r²SCAN predicts that NaBa3NbO6 [R-3c, No. 167] has an incompressibility of 92 GPa.
r2SCAN+U+rVV10 predicts that LaNi4Sb3O12 [P1, No. 1] has a ρ of 6.71 g/cc and an energy above the lowest-energy combination of other phases of 93 meV/atom.
r²SCAN predicts that interstitial helium in Sr2Fe2OSe2F2 [I4/mmm, No. 139] has an E_bind (single He interstitial) of -1.15 eV, a relaxation volume Ω_rel of an interstitial helium atom of 8.8 Å3 and a difference in total cell magnetic moment (with minus without one interstitial He atom) of 0.00 μB.
r²SCAN predicts that ZrTiGe [P4/nmm, No. 129] (spin-paired calculation) has a cell volume per atom of 18.1 A^3/atom.
r2SCAN+rVV10 predicts that CsCl-type ScRu has a net spin moment of 0.00 μB per atom.
r²SCAN predicts that Cu3InTe4 [I-42m, No. 121] has a ρ of 6.17 g/cc, an energy above the lowest-energy combination of other phases of 9 meV/atom, an E_coh per atom of 3.11 eV atom⁻¹ and a D(EF) of 0.61 per eV per atom.
r2SCAN+U predicts that SrV3O7 [Pmmn] has a formation energy per atom of -2.72 eV atom⁻¹.
r2SCANh gives Li15AgTa16O48 [P-1, No. 2] a cell volume per atom of 11.2 A^3/atom.
r²SCAN gives Ni5Si [P4/mmm, No. 123] a mean formation energy of a set of vacancies of 1.20 eV.
r²SCAN predicts that Ti6PdGe [Pm-3, No. 200] (remark: the magnetic order is undecided) has a largest site-resolved magnetic moment of 0.06 μB, a saturation magnetization of 0.05 T, an abs(P(EF)) of 14 % and an energetic preference for ferromagnetism over the lowest-lying alternative ordering of 1 meV per magnetic atom.
r²SCAN predicts that the (213) surface of TbNi2B2C [I4/mmm] (no spin) has a specific surface energy of 2.04 J/m^2.
vdW-DF-cx predicts that 1T'-TaTe2 [C2/m, No. 12] has a ρ of 9.41 g/cc, an energy above the lowest-energy combination of other phases of -39 meV/atom and a D(EF) of 0.35 per eV per atom. Measurements on TaTe2 (C2/m) find a density of 9.4 g/cm³.
HSE gives BaV2N4 [P-31m] a computed Eg of 2.23 eV.
G0W0@r2SCAN (with r2SCAN's spin-orbit coupling added) predicts that Mg2CdTe3 [Cc, No. 9] has a computed lowest direct energy gap at the G0W0 level including spin–orbit interaction of 3.03 eV and a computed difference between the direct and fundamental band gaps (G0W0+SOC) of 0.00 eV.
G0W0@r2SCAN (with r2SCAN's spin-orbit coupling added) predicts that ordered Mg0.4Zn0.6Se0.2S0.8 [I-4m2, No. 119] has a computed lowest direct energy gap at the G0W0 level including spin–orbit interaction of 4.01 eV and a computed difference between the direct and fundamental band gaps (G0W0+SOC) of 0.00 eV.
r²SCAN predicts that the (310) γ′-Fe3PtN surface has a vacuum work function of 4.24 eV.
r2SCAN+rVV10 gives ordered MgSnAs0.5P1.5 [C2, No. 5] a cell volume per atom of 25.4 A^3/atom.
r2SCAN+rVV10 gives the (102) surface of BaCaTe4 [P4/nbm] a specific surface energy of 0.55 J/m^2.
r²SCAN predicts that a neutral N vacancy in Hf5O2N5 [C2/m] (N-rich) has a ΔEf of 3.92 eV.
r²SCAN predicts that YPt3Al2 [Imma, No. 74] has an incompressibility of 156 GPa.
r²SCAN predicts that DyCr6Ge6 [Amm2, No. 38] has a shear modulus G of 80 GPa and a Young's modulus E of 182 GPa.
GGA-PBEsol predicts that V2Pt3 [I4/mmm] has a formation energy per atom of -0.56 eV atom⁻¹.
r2SCAN+rVV10 predicts that ZnInAsTe [Pmn21, No. 31] (elements: metals) has a ΔE for the lowest-energy site swap of two unlike atoms of 0.34 eV.
r2SCAN+rVV10 predicts that Ga3O3(AsO4) [R3m, No. 160] has a cell volume per atom of 11.4 A^3/atom.